Computed values

When a 2D sheet of orthorhombic ScSeCl [No. 59] (1 layer) is calculated with r2SCAN+D3(BJ), the cleaving energy is 0.26 J m⁻².
We ran DD-r2SCANH on a Na atom occupying a Cu lattice site in delafossite CuInO$_{2}$ [No. 166] (1 in 13) and found that its calculated largest spacing between adjacent energy levels near the Fermi level is 2.357 eV and its calculated gap between the highest occupied and lowest unoccupied levels is 2.357 eV.
When CoPdAu2Ni3 [Imm2] is calculated with EAM (force field), the volume per atom is 13.4 Å3/atom.
We ran rVV10 on a sheet of In2S3 [Pbam] (1 layer) and found that its conduction band minimum below the vacuum level is 4.77 eV.
When CaLaCuTe3 [P21/m] is calculated with TM (remark: doubtful: it includes the strain energy of another functional's geometry), the heat of formation is -1.20 eV per atom.
We ran r2SCAN+rVV10 on RhMn2NiSe8 [C2/m] (remark: not the ground state) and found that its ρ is 6.307 g cm⁻³, its average nearest-neighbour interatomic distance is 2.432 Å, its cell length a is 12.40 Å, its length of lattice vector b is 7.199 Å, its c lattice constant is 5.329 Å and its conventional unit cell angle β is 90.06 degrees.
We ran DFT (r2SCAN) on the (110) surface of Ta2AuAl [P4/mmm] (8.1 Å film) and found that its average nearest-neighbour interatomic distance is 2.791 Å, its film thickness t from the outermost nuclear positions is 6.114 Å and its smallest interatomic separation is 2.763 Å.
When an As atom occupying a Bi lattice site in hexagonal SrAuBi [No. 194] (1 in 8) is calculated with DFT (r2SCAN), the cell length a is 4.809 Å, the c lattice constant is 8.809 Å, the average nearest-neighbor distance at the 3-coordinate dopant site is 2.583 Å and the relative change in volume per atom is -2.100 %.
We ran DFT (PBEsol) on monoclinic In$_{5}$N$_{2}$P$_{3}$ [No. 8] and found that its θ$_{D}$^el is 309.1 K.
When antiperovskite Sr$_{3}$SnO is calculated with DFT (PBEsol), the heat of formation is -1.56 eV per atom.
We ran DFT (LDA) on orthorhombic AgCoF$_{4}$ [No. 65] (remark: not the ground state; doubtful: the moment doesn't fit the electron count, so bands are partly filled on this k-mesh) and found that its largest single-site spin moment (m$_{max}$) is 2.813 μ_B.
We ran DFT (r2SCAN) on monoclinic Mg$_{6}$InGa$_{5}$(010) surface [No. 12] (6.4 Å film) and found that its electron work function is 3.84 eV.
We ran DFT (PBEsol) on CaCu3Sn4O12 [Im-3] and found that its largest single-site spin moment (m$_{max}$) is 0.600 μ_B.
We ran SOGGA11 on cubic Cu$_{3}$BiS$_{4}$ [No. 215] and found that its near-Fermi-level density of states (DOS, window half-width ≈ 0.4 eV) is 0.628 states/eV per atom.
When a Te atom occupying a Cu lattice site in orthorhombic Ca$_{2}$CuO$_{3}$ [No. 71] (1 in 5) is calculated with DFT (LDA) (remark: doubtful: it includes the strain energy of another functional's geometry), the substitution energy is 1.32 eV.
We ran DFT (r2SCAN) on a Fe atom occupying an Au lattice site in hexagonal NbAu$_{2}$ [No. 191] (1 in 18) and found that its near-Fermi-level density of states (DOS, window half-width ≈ 0.4 eV) is 0.417 states/eV per atom, its spin polarisation near the Fermi level is -25.27 % and its largest single-site spin moment (m$_{max}$) is 2.988 μ_B.